{"formula": "cubic elemental antimony (Sb)", "sg": "Fm-3m, cubic", "xc": "DFT (LDA)", "electronic density of states near the Fermi level (within about 0.2 eV) [states/eV per atom]": 0.686, "average Fermi velocity [10⁵ m/s]": 14.05}
{"formula": "L12 TiPt3", "xc": "vdW-DF3-opt2", "remark": "doubtful", "electronic density of states near the Fermi level (within about 0.2 eV) [states/eV per atom]": 0.463, "average Fermi velocity [10⁵ m/s]": 2.369}
{"formula": "TiIrRhIn", "sg": "I-4m2", "xc": "r2SCAN+SOC", "electronic density of states near the Fermi level (within about 0.2 eV) [states/eV per atom]": 0.292, "average Fermi velocity [10⁵ m/s]": 6.366}
{"formula": "cubic Al1 Fe1 Mg1 Nb1", "sg": "F-43m, cubic", "case": "cell parameters taken from MgNbRuAl", "xc": "DFT (LDA)", "remark": "doubtful", "direction-averaged hole mass mh (harmonic mean) [m_e]": 0.930}
{"formula": "tetragonal B1 Cu1 Hg1 Te4 Zn1", "sg": "I-4, tetragonal", "xc": "PBE0", "theoretical smallest valence-to-conduction band gap at the same k-point [eV]": 1.708}
{"formula": "orthorhombic Co1 Cr1", "sg": "Pnma, orthorhombic", "case": "at a pressure of 5 GPa", "xc": "MEAM (force field)", "atomic volume [Å^3/atom]": 11}
{"formula": "monoclinic Ag1 O7 Sc1 V2", "sg": "C2, monoclinic", "xc": "DFT (r2SCAN)", "theoretical smallest valence-to-conduction band gap at the same k-point [eV]": 2.237}
{"formula": "GaAlSe2", "sg": "I4/mcm", "case": "+0.5% biaxial strain in the (001) plane", "xc": "DFT (r2SCAN)", "theoretical bandgap [eV]": 0.3}
{"formula": "C8H8O2S2", "sg": "P-1", "xc": "rVV10", "theoretical smallest valence-to-conduction band gap at the same k-point [eV]": 1.166}
{"formula": "Ti2V3Cu", "sg": "R-3m", "xc": "HSEsol", "C33 [GPa]": 334.9, "C44 [GPa]": 81.49, "Voigt-Reuss-Hill Poisson ratio ν_VRH": 0.313, "polycrystalline longitudinal sound velocity [km/s]": 6.683, "transverse elastic wave velocity in the polycrystal [km/s]": 3.484, "Debye temperature derived from elastic moduli [K]": 483.7}
{"formula": "monoclinic Ca1 Cl4 Sn1", "sg": "C2/m, monoclinic", "xc": "rev-vdW-DF2", "density [g/cm³]": 2.910, "average nearest-neighbor distance [Å]": 2.764, "lattice parameter a [Å]": 13.47, "cell length b [Å]": 4.137, "c-axis length [Å]": 7.267, "conventional unit-cell parameter β [degrees]": 122.1}
{"formula": "rhombohedral lithium orthotellurate (Li6TeO6)", "sg": "R-3, rhombohedral", "xc": "DFT-PBEsol", "average Te-site bond length (6 nearest neighbors) [Å]": 1.952}
{"formula": "rhombohedral tetraindium triselenide (In4Se3)", "sg": "R-3m, rhombohedral", "xc": "PET-OMAD-S (machine-learned potential)", "atomic volume [Å^3/atom]": 25}
{"formula": "CoPt5", "sg": "Cmmm", "xc": "PBEsol+DMFT", "theoretical bandgap [eV]": 0.0}
{"formula": "bcc elemental iron", "sg": "Im-3m, cubic", "case": "+2% isotropic strain within the (110) plane", "xc": "OFR2", "remark": "doubtful", "strain-induced change in total energy [meV/atom]": 9.286}
{"formula": "Nb6PdPt", "sg": "Pm-3", "xc": "DFT-PBEsol", "remark": "doubtful", "electronic density of states near the Fermi level (within about 0.2 eV) [states/eV per atom]": 1.177}
{"formula": "monoclinic Ag2 Br4 K1 Rb5", "sg": "C2/m, monoclinic", "case": "[100] axis strained by -2.25%, remaining dimensions unchanged", "xc": "DFT-PBEsol", "electron effective mass m* [m_e]": 0.67}
{"formula": "orthorhombic Br1 Cl1 Sn1", "sg": "Cmmm, orthorhombic", "xc": "DFT-PBEsol", "electron effective mass m* [m_e]": 0.28}
{"formula": "triclinic Al1 Co2 In1 O8", "sg": "P-1, triclinic", "case": "FM spin arrangement", "xc": "hybrid DFT (HSE06)", "highest spin moment of any atom [Bohr magnetons]": 0.614}
{"formula": "triclinic C10H14O4Pt", "sg": "P-1, triclinic", "case": "-0.8% isotropic strain within the (001) plane", "xc": "r2SCAN+D3(BJ)", "theoretical smallest valence-to-conduction band gap at the same k-point [eV]": 2.692}
{"formula": "trigonal C5 Cr1 Si2 Ti2", "sg": "P3m1, trigonal", "xc": "DFT-PBEsol", "optical reflectance for 589 nm light [%]": 38.32, "index of refraction at 589 nm": 3.622, "absorption index k at 589 nm": 1.458, "index of refraction at 193 nm": 1.897, "absorption index k at 193 nm": 1.903}
{"formula": "cubic Cr1 Cs2 F6 Na1", "sg": "Fm-3m, cubic", "xc": "DFT (r2SCAN)", "Hill-averaged shear modulus GH [GPa]": 21.14, "Hill Young's modulus EH [GPa]": 54.52, "C11 [GPa]": 62.37, "C12 [GPa]": 33.53, "C44 [GPa]": 27.33, "highest spin moment of any atom [Bohr magnetons]": 2.562}
{"formula": "triclinic O11 Sc2 Si4", "sg": "P-1, triclinic", "case": "at a pressure of 6 GPa", "xc": "r2SCAN+D3(BJ)", "lattice parameter a [Å]": 5.100, "cell length b [Å]": 5.142, "c-axis length [Å]": 9.385, "density [g/cm³]": 2.866, "average nearest-neighbor distance [Å]": 1.652, "shortest O–neighbor distance in the first coordination shell [Å]": 1.605}
{"formula": "rhombohedral H1 S2 V1", "sg": "R3m, rhombohedral", "case": "uniaxial strain ε = +3% along [1-100]", "xc": "B1WC", "theoretical smallest valence-to-conduction band gap at the same k-point [eV]": 2.989}
{"formula": "tetragonal La1 Pd6 Zr1", "sg": "P4/mmm, tetragonal", "xc": "MACE-MPA-0 (machine-learned potential)", "bulk modulus B [GPa]": 149}
{"formula": "HgAl2Te4", "sg": "P-42m", "xc": "SCAN0", "theoretical smallest valence-to-conduction band gap at the same k-point [eV]": 2.321}
{"formula": "tetragonal Hf1 Nb1 Sn1 Ti1", "sg": "P4mm, tetragonal", "case": "+1.6% isotropic strain within the (001) plane", "xc": "PBEsol+SOC", "atomic volume [Å^3/atom]": 19}
{"formula": "kyanite (Al2SiO5)", "case": "uniaxial strain ε = +1.5% along [010]", "xc": "DFT-PBEsol", "electron effective mass m* [m_e]": 0.40}
{"formula": "triclinic Cl1 I1 Zr1", "sg": "P-1, triclinic", "xc": "SOGGA11-X", "theoretical bandgap [eV]": 2.5}
{"formula": "tetragonal In4 Ni1", "sg": "I4_1/a, tetragonal", "xc": "DFT-PBEsol", "electronic density of states near the Fermi level (within about 0.2 eV) [states/eV per atom]": 0.438}
{"formula": "monoclinic Au2 Co2 O6 Te1", "sg": "C2/m, monoclinic", "case": "+4.5% isotropic strain within the (010) plane", "xc": "hybrid DFT (HSE06)", "theoretical bandgap [eV]": 1.0}
{"formula": "orthorhombic N6 Ti3 W1", "sg": "Cmc2_1, orthorhombic", "xc": "DFT (r2SCAN)", "theoretical bandgap [eV]": 1.2}